formula; symmetry; system; functional; remark; E_vac − E_VBM [eV]
Pt3Se4Te2; -; freestanding sheet; GGA-PBEsol; doubtful; 5.03
RbCsHOCl(010) surface; Cm; 8.6 Å slab; N12; -; 3.57
Mo2SeS3; Pm; freestanding sheet, 3 layers thick; DFT-LDA; doubtful; 5.94
CdMg2Se2Te(100) surface; Cmc21; 13.0 Å slab; PBEsol+D3; -; 5.80
Sn2HfS2Se4; -; neutral S vacancy in a sheet, cell size N_atoms = 27; HISS; doubtful; 6.45
La4Br5Cl(010) surface; C2/m; 4.0 Å slab; TM; -; 2.60
SrSiAs2; -; thin (110)-oriented layer, film thickness ~10 Å, plane indexed on the ordered lattice, Bi replacing the outermost As atoms; GGA-PBEsol; -; 4.37
zhangpeishanite (BaFCl); -; (100) surface, 4.4 Å slab; r²SCAN; -; 7.50
Ni3Ca2O8(110) surface; C2/m; 5.0 Å slab; DFT-LDA; -; 5.21
Sr3BeN2O; P4/mmm; (110) surface, 7.9 Å film; BEEF-vdW; -; 3.08
orthorhombic inverse perovskite Sr3SiO(001) surface; -; 14.1 Å slab; AM05; -; 0.45
HfBi2FeO6(010) surface; P21/c; 12.0 Å slab; GGA-PBEsol; -; 4.09
inverse perovskite Sr3GeO(100) surface; Pnma; 3.5 Å slab; r2SCAN+D3(BJ)-ATM; -; 2.50
VInO4; -; thin (001)-oriented layer, thickness t ≈ 7 Å; DFT-LDA; -; 6.61
ZnFrAs(11-20) surface; P-6m2; 6.4 Å slab; GGA-PBEsol; -; 3.49
Cd2SnS2Se; P3m1; (11-20) surface, 9.9 Å film; SOGGA; -; 4.59
Al2Ag2SSe3(100) surface; C2; 16.3 Å slab; SCAN; -; 6.49
BiInS2(010) surface; C2/m; 5.6 Å slab; HISS; doubtful: this k-mesh is coarse for a metal; 5.67
W3MoS4Te4; Cm; sheet, 1 layer; optB88-vdW; -; 5.14
UO2F2; R-3m; freestanding sheet, 1-layer slab; LDA+SOC; -; 8.94
InCuMgTe3(010) surface; Cm; 8.9 Å slab; r²SCAN; -; 5.12
Ag3BrI2; Imm2; (010) surface, 13.5 Å film; MVS; -; 6.43
beta-YF3-type GdF3(010) surface; -; 7.0 Å slab; HSE; -; 10.48
Pb4Se3Te; P21/m; (100) surface, 10.1 Å film; HSE; doubtful: the cells may differ in a second way, such as a distortion that only some of them made, so their differences needn't come from the stated change; 4.90
BiYO3(0001) surface; R-3; 9.8 Å slab; rSCAN; -; 6.46
Al3Ga2P4As(010) surface; Imm2; 7.8 Å slab; r²SCAN; -; 5.75
Ca2CrNbO6; P21/c; (010) surface, 8.2 Å film; r²SCAN; not the ground state; 4.75
Cd5S2Te3(100) surface; Imm2; 8.8 Å slab; DFT-LDA; -; 5.68
Ga4InP4As(010) surface; Cm; 3.9 Å slab; HISS+SOC; -; 6.20
Ba2HfSe4; I4/mmm; (100) surface, 12.8 Å film; r2SCAN+D3(BJ); -; 4.57
AlP3; -; thin (10-11)-oriented layer, ~10 Å thick, outermost Al replaced by In; GGA-PBEsol; -; 4.07
HgCuAgSiS4(100) surface; I-4; 8.3 Å slab; r²SCAN; -; 5.80